We ran r²SCAN on K3Ge (space group P1) and found that its density ρ is 1.35 g cm⁻³, its ΔE vs. competing phases is 44 meV atom⁻¹, its cohesive energy (E_coh) is 1.71 eV atom⁻¹ and its DOS at E_F is 0.44 per eV per atom.
When SrAgTeF (space group P4/nmm, no. 129) is calculated with HSE06, the theoretical E_g^dir is 2.22 eV.
We ran strained cells' stresses (r²SCAN) on La₃Cu₃BiSb₃ (space group R3c, no. 161) (temperature: 900, bands: hse06, carriers: holes, doping: 19) and found that its input longitudinal modulus for the AMSET calculation is 136 GPa.
When Hf₃Ti₂Si₃B (space group P6₃/mcm, no. 193) is calculated with r²SCAN (remark: the magnetic order is undecided), the maximum local magnetic moment is 0.18 μB, the saturation magnetic polarisation J_s is 0.00 T, the absolute value of the spin polarization at E_F is 0.00 % and the energy of the lowest non-ferromagnetic order relative to the ferromagnetic state is -2 meV per magnetic atom.
We ran r²SCAN on the (211) surface of HgZnSi2P4 (space group I-4) (remark: may be polar) and found that its surface energy is 0.94 J/m².
When Zn4Ta2O9 (space group P-3c1) is calculated with r²SCAN, the density ρ is 7.77 g cm⁻³, the ΔE vs. competing phases is 31 meV atom⁻¹ and the cohesive energy (E_coh) is 5.46 eV atom⁻¹.
When Mg₂OS (space group Pmmn, no. 59) is calculated with DD-r²SCANH, the E_g^dir − E_g (DD-r2SCANH) is 0.01 eV.
When ReOsB₄ (space group P-6m2, no. 187) is calculated with r²SCAN, the theoretical energy band gap is 0.00 eV.